Calculated properties

1. B at the coincidence interface of Ru(0001) with Ti(0001), most stable site, one solute atom per 1.01 nm², matched at 16:13 surface cells, rotated by 13.9°, Ti strained by 2.2% and 2.2%: DFT-r2SCAN (remark: an idealized interface, with no sites tried inside the Ti) shortest B-Ru distance from the solute 2.10 Å, shortest B-Ti distance from the solute 2.23 Å, Voronoi cell volume of the B solute 10.9 Å³